Simulation summary

Within r2SCAN+rVV10, the reaction Mn(EtCp)2 → Mn(EtCp)* + EtCp* (Mn(EtCp)2 = bis(ethylcyclopentadienyl)manganese) on clean TiN(100) (1.16 nm² cell) (remark: a structure isn't fully relaxed; crowded by its periodic images) is found to have a Bader charge of the reacting Mn atom at the transition state of 0.86 e.